Calculated properties

crystal  case  method  remark  activation barrier from the adsorbed reactant [eV]
HCOOH* dissociation to CHOH* and O* on Rh(111) with 1.9 preadsorbed methylcyclopentadienyl groups per nm²  1.57 nm² cell  RPBE//rev-vdW-DF2  the reactant is unbound in this method, so this means little  1.10
Ru(acac)3(ads) → Ru(CH3C(O)CHC(CH2)O)(acac)2(ads) + H(ads) on NH-precovered Ru(0001) (5.7 NH/nm²)  1.59 nm² cell, acac: acetylacetonate  RPBE//rev-vdW-DF2  the reactant is unbound in this method, so this means little  0.23